According to LDA, Sr2Ca2MgIn3 [R3m] (remark: doubtful: it includes the strain energy of another functional's geometry) has an E_mix (ref. Sr₄MgIn₃ and Ca₄MgIn₃, both R3̄m) of 8.152 meV per atom.
At the r2SCAN+SOC level, In₃MgCaSr₃ [R3m] (remark: doubtful: it includes the strain energy of another functional's geometry) shows an E_mix (ref. Sr₄MgIn₃ and Ca₄MgIn₃, both R3̄m) of 12.42 meV per atom.